Calculated properties

When Ca3LaTl4 in R-3m is calculated with r²SCAN, the worst-axis resistivity scaling figure of merit ρ0 × λ is 15.0 ×10⁻¹⁶ Ω m².